DFT results

Calculations on a tetragonal BiOF(001)/hexagonal MoTe2(0001) junction with r2SCAN+rVV10 with HSE06 band edges yield a valence band step from MoTe2 to BiOF of -2.36 eV and a conduction band step from MoTe2 to BiOF of 0.637 eV.